First-principles data

According to LAK on r²SCAN geometries, an O atom (bonded to 3 In and 1 Zn; 2.74 Å from the defect) at interstitial H (charge +1; as a hydroxyl; nearest metals Zn at 2.3 Å, Zn at 2.5 Å, In at 2.5 Å, In at 2.6 Å and In at 2.8 Å) in non-crystalline InGaZnO4 (remark: such values missed their lab check; a learned potential made the glass) has a nuclear quadrupole coupling constant C_Q of ¹⁷O of -2.44 MHz.